Calculated properties

formula  case  theory  remark  thermodynamic threshold (T = 0 K) [eV]
the gas-phase dissociative electron attachment e⁻ + Si(OMe)2 → Si(OMe)⁻ + OCH3  -  PBE0-D3(BJ)//ωB97X-D3(BJ)  not checked against measurements  3.97
gas-phase dissociative ionization e⁻ + RuMe4 → RuMe3 + CH3⁺ + 2 e⁻  -  CCSD(T)//ωB97X-D3(BJ)  not checked against measurements  12.49
Co(CO)(NO)⁻ formation from gaseous Co(CO)₂(NO) by electron-induced dipolar dissociation with loss of CO⁺  -  r2SCAN-D4//ωB97X-D3(BJ)  not checked against measurements  14.18
the gas-phase dissociative electron attachment e⁻ + n-C3F7OCH3 → CH3OCFCF2CF3 + F⁻  parent molecule: heptafluoropropyl methyl ether  B2GP-PLYP-D3(BJ)//ωB97X-D3(BJ)  not checked against measurements  1.68
gas-phase electron–NbFCl₃ collision process yielding the NbCl₃⁺ fragment ion, a neutral F atom and 2 free electrons  -  CCSD(T)//ωB97X-D3(BJ)  not checked against measurements  13.56
dipolar dissociation (DD) channel e⁻ + SiClBr₃ → Cl⁻ + [SiBr₃]⁺ + e⁻ (gas phase)  -  ωB97M-V//ωB97X-D3(BJ)  not checked against measurements  8.51
GaH⁻ formation from gaseous GaH(AsH₃) by electron-induced dipolar dissociation with loss of AsH₃⁺  -  PBE0-D3(BJ)//ωB97X-D3(BJ)  not checked against measurements  9.74
dissociative ionization of gaseous RhO(OH)₂ into Rh(OH)₂ + O⁺ + 2 e⁻ by electron impact  -  B2GP-PLYP-D3(BJ)//ωB97X-D3(BJ)  not checked against measurements  17.84